Calculated properties

When ordered Zr0.75Ti0.25SiO4 [C2, #5] is calculated with DFT-HSE06, the calculated band gap is 4.0 eV.
When ordered Cs1.5K1.5As [R-3m, #166] is calculated with DFT-HSE06, the calculated band gap is 0.0 eV.